Computed values

Within PBEsol, a stack of monoclinic HfO2(001) between Ti3AlC(001) electrodes (at interface 2) (remark: one small model of the interface; the same calculation in HSE06 failed its lab check) is found to have a barrier for electron emission from the metal Fermi level to the oxide conduction band edge of 0.41 eV.
Within r2SCAN, a stack of monoclinic HfO2(001) between TiN(111) electrodes (at interface 2) (remark: one small model of the interface; the same calculation in HSE06 failed its lab check) is found to have a barrier for electron emission from the metal Fermi level to the oxide conduction band edge of 0.93 eV.
Within PBEsol, a stack of monoclinic HfO2(010) between W(110) electrodes with 5.6 more O per nm² (at interface 2) (remark: one small model of the interface; the same calculation in HSE06 failed its lab check) is found to have a barrier for electron emission from the metal Fermi level to the oxide conduction band edge of 1.22 eV.